DFT results

| crystal | symmetry | system | functional | phonon-limited resistivity at 300 K in r2SCAN, with any correction for spin-orbit coupling [μΩ cm] | mean free path of electrons at 300 K in r2SCAN, with any correction for spin-orbit coupling [nm] |
|---|---|---|---|---|---|
| tetragonal CuNb2Si2 | P4/mbm, tetragonal | spin-orbit: if heavy | phonons alone in r²SCAN, at 300 K | 74.54 | 1.8 |